Calculated properties

With HISS, we obtain for N on O's site in amorphous In-Ga oxide (In:Ga = 1:5) (at an O site originally bonded to Ga at 1.84 Å, Ga at 1.84 Å, Ga at 1.92 Å, Fermi level at the conduction band minimum, against ½N2 and ½O2) (remark: a learned potential made the glass; not checked against measurements, and a related check on crystals missed; a single hole may be bound too weakly; one site in one model) a formation energy in charge state 0 of 4.39 eV.
Calculations on Ru(C6H6)_ads on ruthenium (0001) with r2SCAN+rVV10//rev-vdW-DF2 (remark: the same calculation in rev-vdW-DF2 missed its lab check) yield a formation energy relative to Ru(s), CH4(g) and H2(g) of 6.31 eV.